Calculated properties

* InGaZnO4 (R3m) with Si on 4% of the Zn sites (4.9×10²⁰ cm⁻³), crystal with Ga and Zn in separate layers, periodic array of neutral dopants, at the undoped r2SCAN lattice, site symmetry m, no spin-orbit coupling: r²SCAN (remark: not checked against measurements) εF − εc for rigid undoped-host bands at matched electron concentration 1.135 eV, Fermi-level density of states N(EF) for the same number of electrons in rigid host bands 1.7e+21 per eV per cm³
* product complex of the gas-phase protolysis Ni(CH2CHCH2)Cp + PH3 → Ni(PH2)Cp + CH3CHCH2, 2S+1 = 1: ωB97X-D3(BJ) entropy relative to the separated reactants at 298 K and 1 bar -145.9 J/(mol K), total Hirshfeld charge of the reactant 1 fragment 0.09 e
* cyclo[CH(CH3)CH2CH2CH2CH2] adsorbed on Rh(100): detailed balance with unit sticking on r2SCAN+rVV10//rev-vdW-DF2 (remark: the same calculation in rev-vdW-DF2 missed its lab check on binding energies) log10 k_des (s⁻¹) at 200 °C 6.1, log10 k_des (s⁻¹) at 300 °C 7.9, log10 k_des (s⁻¹) at 400 °C 9.1
* α-cristobalite SiO2(101) with 4.9 single silanols per nm², band of the wag of CH2 bonded to C and N (one mode per cell) at the reacting site before the step O-Hf(NEtMe)(OH)2* + H2O → O-Hf(OH)3* + HNEtMe (earlier: Hf(NEtMe)4 binds at O-H and loses NEtMe as HNEtMe, then H2O replaces the grafted group's NEtMe with OH, releasing HNEtMe (twice)), 1.6 nm² cell: GGA-PBEsol (remark: such values missed their lab check in r2SCAN+rVV10) ω_harm 1315 cm⁻¹
* Hf_Pd in a-Pd80Si20, mean value over the sites sampled: PBEsol on r2SCAN geometries (remark: not checked against measurements; a learned potential made the glass) substitution energy relative to bulk Hf and bulk Pd -1.54 eV
* a-InZnO (In:Zn = 1:3), H atom (neighbours Zn at 1.69 Å (which has 3 O), Zn at 1.81 Å (4 O); nearest O at 2.52 and 2.56 Å) at an O vacancy holding two H (charge 0; as two H on metals; the missing O was bonded to 1 In and 3 Zn; nearest metals In at 2.0 Å, Zn at 2.1 Å, Zn at 2.1 Å, Zn at 2.3 Å and In at 3.3 Å): HSE06 on r2SCAN geometries (remark: such values missed their lab check, which had only other elements; a learned potential made the glass; the sign means little, as η is near 1) ²H NMR quadrupolar coupling parameter C_Q -0.031 MHz, asymmetry parameter η of the electric field gradient tensor 0.97
* reaction Cu(dmap)2* → Cu(CH3N(CH3)CH2C(CH3)O)(dmap)* + H* on Al-terminated θ-CuAl2(001), dmap: 1-dimethylamino-2-propoxide: optB88-vdW//rev-vdW-DF2 (remark: this method puts whole depositions too far uphill; a bond is so stretched that an adsorbate may be little more than its pieces) energy of reaction with all species adsorbed separately 0.16 eV
* Si (Fd-3m), Zr_Si at a 60-degree perfect dislocation, Burgers vector 1/2⟨110⟩, line along ⟨110⟩, glide plane (111), core structure: glide set, with a 5/7 ring and its core atoms paired along the line, one defect per 15.4 Å of line: r²SCAN (remark: this method missed its lab check; the clean dislocation would itself be charged) Eb to the dislocation (q = 0, Eb > 0 attractive) 1.69 eV